r²SCAN run on low-density amorphous InGaZnO4 (5.53 g/cm³), Ga atom (bonded to 4 O; 3.93 Å from the defect) at interstitial H (charge +1; as a hydroxyl; nearest metals Ga at 2.3 Å, Zn at 2.6 Å, Zn at 2.9 Å, Zn at 3.6 Å and Zn at 3.6 Å) (remark: such values missed their lab check; a learned potential made the glass; includes a lasting rearrangement of the glass) finished: quadrupole coupling C_Q of ⁷¹Ga = 17.0 MHz, field-gradient asymmetry η = 0.70
r²SCAN run on amorphous In-Ga oxide (In:Ga = 1:1), Ga atom (bonded to 5 O at 1.87 to 2.01 Å), defect-free, quenched sample 1 (remark: such values missed their lab check; a learned potential made the glass) finished: quadrupole coupling C_Q of ⁷¹Ga = 15.6 MHz, field-gradient asymmetry η = 0.38
LAK on r²SCAN geometries run on amorphous In-Ga-Zn-O (In:Ga:Zn = 4:2:3), Ga atom (bonded to 4 O; to 5 O without the defect; 2.38 Å from the defect) at interstitial H (charge +1; as a hydroxyl; nearest metals Ga at 2.4 Å, Zn at 2.5 Å, In at 2.5 Å, Zn at 2.7 Å and In at 2.7 Å) (remark: such values missed their lab check; a learned potential made the glass) finished: quadrupole coupling C_Q of ⁷¹Ga = -10.4 MHz
HSE06 on r²SCAN geometries run on amorphous Ga2O3 (a-Ga2O3), Ga atom (bonded to 4 O at 1.82 to 1.90 Å) (the higher in coupling of 2 such), quenched sample no. 1, free of defects (remark: such values missed their lab check; a learned potential made the glass) finished: quadrupole coupling C_Q of ⁷¹Ga = 17.8 MHz
LAK on r²SCAN geometries run on amorphous In-Ga-Zn oxide (In:Ga:Zn = 1:3:2), Ga atom (bonded to 4 O; 3.95 Å from the defect) at an O vacancy (charge 0; the missing O was bonded to 2 In and 1 Ga; nearest metals Ga at 1.6 Å, In at 1.7 Å, In at 2.2 Å, Zn at 2.7 Å and Ga at 2.7 Å) (remark: such values missed their lab check; a learned potential made the glass) finished: quadrupole coupling C_Q of ⁷¹Ga = 18.2 MHz